Computed values

We ran DFT (r2SCAN) on platinum impurity at the CSL Σ5 (310)[001] symmetric tilt boundary in fcc rhodium (substituting for Rh 2.3 Å from the boundary plane, one solute atom per 0.91 nm²) (remark: this method missed its lab check) and found that its ΔE_seg (bulk Rh substitutional reference, negative = exothermic segregation) is -0.02 eV.

When interfacial Mo in the Rh(111)/Ta-TaN(0001) coincidence interface (Ta-terminated TaN, WC structure type) (substituting on the most compressed Rh site, one solute atom per 1.00 nm², matched at 16:13 surface cells, rotated by 13.9°, TaN strained by 1.5% and 1.5%) is calculated with DFT (r2SCAN) (remark: not checked against measurements; an idealized interface, with no sites tried inside the TaN), the ΔE_seg (bulk Rh substitutional reference, negative = exothermic segregation) is 0.31 eV.

When magnesium at the coincidence-lattice interface of rhodium (111) with the nitrogen-terminated (111) face of TiN (one solute atom per 1.00 nm², matched at 16:13 surface cells, rotated by 13.9°, TiN strained by -0.4% and -0.4%) is calculated with DFT (r2SCAN) (remark: not checked against measurements; an idealized interface, with no sites tried inside the TiN), the segregation energy at the preferred site with respect to the substitutional position in bulk Rh (negative = exothermic) is -1.13 eV.

We ran DFT (r2SCAN) on Mo at the Rh(111)‖3C-SiC(111) coincidence interface, SiC being Si-terminated (substituting on the most open Rh site, one solute atom per 0.75 nm², matched at 4:3 surface cells, rotated by 30°, SiC strained by 0.7% and 0.7%) (remark: not checked against measurements; an idealized interface, with no sites tried inside the SiC) and found that its ΔE_seg (bulk Rh substitutional reference, negative = exothermic segregation) is 1.13 eV.